Calculated properties

compound & space group & method & bulk modulus [GPa] \\
\hline
Ag1 Ba4 Li3 P4 & Imm2 & PBEsol & 46 \\
Hf1 N6 Ta2 Zr3 & P6̄m2 & PBEsol & 296 \\